{"formula": "SnZnO₂", "sg": "No. 99", "xc": "vdW-DF-cx", "remark": "doubtful: it includes the strain energy of another functional's geometry", "enthalpy of formation [eV atom⁻¹]": -1.2}
{"formula": "ScZr₃N", "sg": "No. 63", "xc": "optB88-vdW", "remark": "doubtful: it includes the strain energy of another functional's geometry", "enthalpy of formation [eV atom⁻¹]": -0.9}
{"formula": "CuCo₂", "sg": "No. 164", "xc": "RPBE", "remark": "doubtful: it includes the strain energy of another functional's geometry", "enthalpy of formation [eV atom⁻¹]": 0.1}
{"formula": "Nb₂O₅", "sg": "No. 25", "xc": "AM05", "remark": "doubtful: it includes the strain energy of another functional's geometry", "enthalpy of formation [eV atom⁻¹]": -2.6, "experiment": "Nb2O5 (phase not stated): formation enthalpy = -1945.4 kJ/mol"}